triclinic Cu2HgSnS2Se2 [P1] | PET-OMAD-S (machine-learned potential) | energy of formation -0.28 eV/atom
tetragonal Ir2Pt(100) slab [I4/mmm], 5.5 Å thick film | GGA-PBEsol | surface energy 2.95 J/m2
CoPt8 [I4/mmm], (100) surface, 8.2 Å film | GGA-PBEsol | density of states within about 0.2 eV of the Fermi level 1.560 states/eV per atom | spin polarisation near the Fermi level -22.80 % | largest spin moment on one atom 2.143 μB
trigonal Ba3Sr3AgZn2 [P31m], substitutional Ga impurity at the Zn site (Ga(Zn)), 1/6 substitution | HSE | substitution energy -0.51 eV
Cr3Mn4 [I4/mmm], (001) surface, 9.7 Å film | LDA (remark: doubtful: it includes the strain energy of another functional's geometry) | surface energy 3.87 J/m2
Ti2TaGe6 [C222] | PBEsol+DMFT | largest lasting moment of a d shell in the paramagnet 0.089 μB | largest instantaneous moment of a d shell 1.631 μB | mass enhancement of the quasiparticles 1.083
sudovikovite (PtSe2), sheet, number of layers: 4 | LDA | density of states within about 0.2 eV of the Fermi level 0.264 states/eV per atom
cubic BaCuAs(001) slab [P213], 9.9 Å thick film | r²SCAN | ionization energy 2.89 eV
monoclinic MnFe2Ni3(100) slab [C2/m], 3.7 Å thick film | GGA-PBEsol | density of states within about 0.2 eV of the Fermi level 1.362 states/eV per atom | spin polarisation near the Fermi level -50.39 % | largest spin moment on one atom 2.859 μB
tetragonal MgCdSe2 [P-4m2], substitutional S impurity at the Se site (S(Se)), 1/16 substitution | PBEsol+D3(BJ) | calculated widest gap near the Fermi level 1.394 eV | calculated gap between filled and empty levels 1.394 eV
triclinic La3Ga3Al [P-1], neutral missing La atom (v(La)) (next to 7 Ga and 4 La), 28 atoms/cell | r²SCAN | mean outward shift of the defect site's first shell of neighbours -0.079 Å | largest shift of a host atom 0.924 Å
triclinic HfZr2Pd4As4 [P1], neutral missing As atom (v(As)) (site 2 of 4), 33 atoms/cell | GGA-PBEsol | density of states within about 0.4 eV of the Fermi level 0.369 states/eV per atom
rhombohedral InGa4P5(11-20) slab [R3m], 7.8 Å thick film | GGA-PBEsol | ionization energy 5.35 eV
monoclinic Sr2PdNiAs4 [Pm] | GGA-PBEsol | density of states within about 0.4 eV of the Fermi level 0.376 states/eV per atom
trigonal CoPdNi4(11-20) slab [P3m1], 5.1 Å thick film | GGA-PBEsol | net moment 0.83 μB/atom
tetragonal In2PSb [I-42d] | HSE | energy of formation -0.26 eV/atom
Ba3PbSn2O9 [P-3m1], neutral Ba vacancy (site 2 of 2), 30-atom cell | r²SCAN | mean outward shift of the defect site's first shell of neighbours 0.062 Å | largest shift of a host atom 0.132 Å
tetragonal RhPdZnGa(110) slab [P4mm], 8.6 Å thick film | HSE | density of states within about 0.2 eV of the Fermi level 0.264 states/eV per atom
trigonal PtPd3Te8 [P-3m1] | GGA-PBEsol | energy of formation -0.38 eV/atom
monoclinic Hf3SnS8 [P2/m] | rVV10 | hole mass (harmonic mean over directions) 0.642 m_e
Mn2Co4Ga2C, (101) film, thickness ≈ 8 Å, indices referred to the ordered cell | HSE | calculated band gap 0.00 eV
tetragonal Ni3AgAl4 [P4/mmm] | PBEsol+DMFT | largest lasting moment of a d shell in the paramagnet 0.045 μB | largest instantaneous moment of a d shell 0.933 μB | mass enhancement of the quasiparticles 1.117
hexagonal Mg3La3Pt2Pd(10-10) slab [P-62m], 6.6 Å thick film | r²SCAN | work function 2.68 eV
Ca2IrRh3 [R-3m], neutral Rh-on-Ir antisite, 24-atom cell, from the pure elements | optB88-vdW (remark: doubtful: it includes the strain energy of another functional's geometry) | defect formation energy 0.13 eV
hexagonal Mg3Y3PtPd2(10-10) slab [P-62m], 12.6 Å thick film | GGA-PBEsol | surface energy 1.25 J/m2
orthorhombic Nb2TiVO8 [Imm2], substitutional F impurity at the O site (F(O)) (site 1 of 4), 1/24 substitution | HSE | density of states within about 0.4 eV of the Fermi level 0.112 states/eV per atom | spin polarisation near the Fermi level 74.67 % | net spin moment of the cell 10 μB | largest spin moment on one atom 2.096 μB
hexagonal Ti3Nb3GeSi2 [P-62m] | SG4 | density of states within about 0.2 eV of the Fermi level 0.821 states/eV per atom
beta-Ga2O3 [C2/m], Cu substituting for Ga (4-fold site), 1 in 12 | GGA-PBEsol | net spin moment of the cell 2 μB | largest spin moment on one atom 0.817 μB
monoclinic Ba2SrIn2As4(010) slab [C2/m], 6.5 Å thick film | r²SCAN | surface energy 0.64 J/m2
cubic Cs2NaTiCl6(110) slab [Fm-3m], 14.6 Å thick film | GGA-PBEsol | work function 3.89 eV
orthorhombic Ga5AlP4Sb2 [Pmm2], substitutional Ge impurity at the P site (Ge(P)) (next to 4 Ga), 1/8 substitution | HSE (remark: doubtful) | net spin moment of the cell 0.500 μB | largest spin moment on one atom 0.056 μB
La2Rh3Al [R-3m] | MS-B86bl | density of states within about 0.4 eV of the Fermi level 0.421 states/eV per atom